Calculated properties

formula & space group & system & functional & remark & result \\
\hline
CoPt$_{2}$Ni$_{8}$ & C2/m & (010) plane strained biaxially by +1%, remaining dimensions unchanged & DFT-PBEsol & - & density of electronic states g(E) within roughly 0.4 eV on either side of the Fermi level 1.400 states/eV per atom; near-E$_{F}$ spin polarization -59.20 %; maximum spin magnetic moment on a single atom 1.899 μ_B; energy relative to the unstrained structure 3.591 meV/atom; mean biaxial stress (tension positive) 4.848 GPa \\
Ir$_{7}$Sb & Fm-3m & fixed Pt$_{7}$Sb cell & DFT-r2SCAN & - & density of electronic states g(E) within roughly 0.2 eV on either side of the Fermi level 0.811 states/eV per atom \\
cyclododecasulfur (S) & - & at a pressure of 6 GPa & HSEsol & - & calculated smallest direct gap 2.651 eV \\
Co$_{3}$CuSe$_{4}$S$_{4}$ & C2/m & applied [010]–[100] shear of +3% & DFT-r2SCAN & - & density of electronic states g(E) within roughly 0.4 eV on either side of the Fermi level 0.476 states/eV per atom; energy relative to the unstrained structure 1.319 meV/atom; shear stress τ 0.824 GPa \\
ZnRhSi$_{2}$ & Pmmn & - & DFT-r2SCAN & doubtful: it includes the strain energy of another functional's geometry & formation energy from the elements -0.3 eV per atom \\
TiZr3O8 & P-4m2 & - & DFT-HSE06 & - & calculated smallest direct gap 3.877 eV \\
BaAg2Si & R3m & on the lattice of BaCu2Si & HISS & - & calculated band gap 0.0 eV \\
BaCuTeO$_{6}$ & P312 & - & DFT-r2SCAN & - & density of electronic states g(E) within roughly 0.4 eV on either side of the Fermi level 0.461 states/eV per atom \\
SrMgAg$_{2}$In$_{2}$ & P-3m1 & - & PET-OMat-S (machine-learned potential) & - & mean atomic volume 25 Å³ per atom \\
PdAuAg2Ga6 & P2 & - & MACE-MPA-0 (machine-learned potential) & - & formation energy from the elements -0.1 eV per atom \\
Ti3Ir2NiPb2Si & Amm2 & - & SevenNet-l3i5 (machine-learned potential) & - & lowest ω$_{opt}$(Γ) (< 0 if imaginary) 51.12 cm⁻¹ \\
CsNa$_{2}$NbSe$_{4}$ & I-42m & - & DFT-r2SCAN & - & mean atomic volume 33 Å³ per atom \\